Calculations on a surface Ge atom (bonded to 3 Ge, and to Sn of the adsorbate; 0.8 Å below the adsorbate-free surface's top heavy atom) beside the adsorbed product of the step Sn(NMe2)4 → Sn(NMe2)3* + NMe2* on adsorbate-free Ge(100) with buckled Ge-Ge dimers in a p(2×2) arrangement (θ = 0.78 nm⁻²) with HSE06 ΔSCF on r²SCAN+rVV10 geometries (remark: its lab check passed, but had no case like this; a 3p hole stands in for the 3d one; the product may have lower forms) yield a Ge 3d5/2 BE (vs. E_vac of the adsorbate-free surface, one-point calibration to experiment) of 34.34 eV and a Ge 3d5/2 CLS relative to the substrate component of 0.51 eV.